Formula, System, Method, ECN(Sr), Average bond length of Sr [Å], ECN(Hf), Average bond length of Hf [Å], ECN(Zr), Average bond length of Zr [Å]
antipolar orthorhombic (Pbca) Hf0.5Zr0.5O2 with Sr on 3.12% of the cation sites and compensating vacancies on 1.56% of the O sites, "clamped to the polar phase's (001) plane at -2% biaxial strain, in its own lowest orientation, one quasi-random Zr16Hf15SrO63 cell", r2SCAN+rVV10, 6.3, 2.458, 6.7, 2.127, 6.7, 2.145